Computed values

Compound & Symmetry & Method & Elastic constant C33 [GPa] & Elastic constant C44 [GPa] & Poisson's ratio (Hill average) & Longitudinal speed of sound in a polycrystal [km/s] & Transverse speed of sound in a polycrystal [km/s] & Elastic Debye temperature [K] \\
\hline
tetragonal WRu₄ & I4/m, tetragonal & GGA-PBEsol & 487.2 & 225.4 & 0.281 & 6.333 & 3.494 & 482.8 \\
tetragonal Cd₂SeO & P4̄m2, tetragonal & r²SCAN & 68.06 & 14.29 & 0.398 & 3.862 & 1.593 & 193.7 \\